Simulation summary

monoclinic ordered W<sub>0.5</sub>Mo<sub>0.5</sub>S<sub>1.5</sub>Se<sub>0.5</sub> (Cm), two-dimensional (2D) nanosheet, 2 layers; LDA (remark: doubtful); electron affinity χ 4.80 eV
rhombohedral GaGeTe (R-3m), two-dimensional (2D) nanosheet, 2 layers; LDA; electron affinity χ 4.22 eV
wurtzite CdSe (10-10) surface (P6<sub>3</sub>mc), 11.2 Å film; PBE+D3(BJ); electron affinity χ 4.46 eV; vs experiment: CdSe (wurtzite, P63mc): electron affinity 4.95 eV (300 K)
In4GaP5 (R3m), (11-20) surface, 6.2 Å film; PBE+D3(BJ); electron affinity χ 4.66 eV
hexagonal Na<sub>3</sub>Sb (0001) surface, 14.2 Å film; PBEsol; electron affinity χ 2.28 eV; vs experiment: Na3Sb (P63/mmc): electron affinity 2.1 eV
orthorhombic InAl<sub>2</sub>SbAs<sub>2</sub> (100) surface (Imm2), 4.2 Å film; LDA; electron affinity χ 3.80 eV
monoclinic SnGe<sub>2</sub>STe<sub>2</sub> (010) surface (Cm), 6.3 Å film; WC; electron affinity χ 4.18 eV
orthorhombic InGaAlP<sub>3</sub> (010) surface (Imm2), 5.9 Å film; BLYP+D3; electron affinity χ 4.39 eV
K2NiF4-type Ba<sub>2</sub>SnO<sub>4</sub> (001) surface, 13.3 Å film; HSE06@PBE; electron affinity χ 1.07 eV
rhombohedral AuInSe<sub>2</sub> (11-20) surface (R3m), 6.5 Å film; PBE; electron affinity χ 4.39 eV
orthorhombic ordered GeS<sub>0.5</sub>Se<sub>0.5</sub> (Pmc2<sub>1</sub>), two-dimensional (2D) nanosheet, 2 layers; LDA (remark: doubtful); electron affinity χ 3.74 eV
β-HfNI, two-dimensional (2D) nanosheet, 2 layers; LDA; electron affinity χ 4.33 eV